Calculated properties

transition-state theory on r2SCAN+rVV10 gives the reaction Ru(acac)3 → Ru(acac)2* + acac* (Ru(acac)3 = tris(acetylacetonato)ruthenium) on amorphous HfO₂ surface with an OH density of 6.7 nm⁻² (10 Pa gas pressure, 2.39 nm² cell) (remark: this method missed its lab check on sticking probabilities; a higher saddle may lie on the way; a lower path may exist; one patch of a glass that a learned potential made; the saddle covers only part of the step; with estimated vibrations) a log10 of the prefactor of the reaction from the adsorbed state in s⁻¹ (250 °C) of 12.8 and a log10 of the rate constant of the reaction from the adsorbed state in s⁻¹ (250 °C) of -3.9.